Computed values

compound & space group & system & method & mean distance from Si to 4 O neighbours (for the defect's Si) [Å] \\
\hline
cubic yttrium oxide & Ia-3, cubic & Si_Y center, q = +2, point group C1, approximately C2 & HSE06 at r2SCAN's lattice & 1.681 \\
bixbyite indium oxide & - & Ge_In-Si_In, charge state +2, C1 symmetry & HSE06 at r2SCAN's lattice & 1.685 \\
theta-alumina & C2/m, monoclinic & Mg_Al-Si_Al, charge state 0, C1 symmetry & RPBE at r2SCAN's lattice & 1.651 \\
ordered Hf0.5Zr0.5O2 & Pc, monoclinic & La_Zr-Si_Hf, polar orthorhombic phase, alternating Hf and Zr (001) layers, charge state -1, C1 symmetry & RPBE at r2SCAN's lattice & 1.697 \\